First-principles data

We ran DFT (r2SCAN) on CaBiS2Br (space group C2/m) (+3% biaxial strain in the (010) plane) and found that its maximum distance from Br to its first-shell neighbors is 2.863 Å and its lattice strain perpendicular to the (010) planes is -1.188 %.